polar orthorhombic (Pca21) HfO2 with Ba on 6.25% of the cation sites and compensating vacancies on 3.12% of the O sites, clamped to the polar phase's (111) plane at 0% biaxial strain, in its own lowest orientation, one quasi-random Hf30Ba2O62 cell; r2SCAN meta-GGA (remark: not checked against measurements); total energy difference with respect to the Pca2_1 ferroelectric film 0.0 meV per formula unit
InAlP2 (indium aluminum phosphide) (No. 115), Cr(Al); HSE06 hybrid DFT; dNN(Cr–P) at q = -2 2.45 angstrom; Cr off-site displacement, q = -2 0.02 angstrom
Nb2O5 in the amorphous state, reaction Nb-O + CH3OH → Nb-OCH3 + H-O of one molecule with one Nb-O bond, at one 1.83 Å bond picked as typical, with the attacked Nb bonded to 5 O, and the leaving O to 2 Nb at an angle of 136° to the bond; rev-vdW-DF2 on r²SCAN+rVV10 geometries (remark: barely checked against measurements; a learned potential made the glass; other bonds change too; probably about 0.2 eV too low, to judge by coupled cluster on molecules; the search is unsure in glasses with a metal; the attacked bond doesn't fully break; includes a lasting rearrangement of the glass; the search may have missed a lower form); ETS (vs. free gas + empty glass) 0.69 eV
corundum (Al2O3), Ge(Al)–F(O), charge +1, spin 1/2, about C1 symmetry; HSE06 hybrid DFT (remark: this charge is never the stable one); total spin population on the Al atoms 0.01 electrons; total spin population on the F atoms 0.09 electrons; total spin population on the Ge atoms 0.45 electrons; total spin population on the O atoms 0.45 electrons